Calculated properties

triclinic RbMnI3 (space group P-1) was studied in r2SCAN+rVV10, where its maximum spin magnetic moment on a single atom equals 4.482 Bohr magnetons.

The (11-20) surface plane of trigonal MnPbTeO6 (space group P312) (5.1 Å film) was studied in HLE16 (remark: not the ground state), where its maximum spin magnetic moment on a single atom equals 3.289 Bohr magnetons.

A neutral O interstitial in Cs3IrF6 (space group C2/m) (30-atom cell) was studied in DFT-PBEsol (remark: doubtful: differences from other cells or methods may come from unequal k-meshes, smearings or other settings), where its maximum spin magnetic moment on a single atom equals 0.667 Bohr magnetons.

Within MS0, a nanosheet of monoclinic PbMn2I6 (space group C2/m) (2 layers) is found to have a maximum spin magnetic moment on a single atom of 4.524 Bohr magnetons.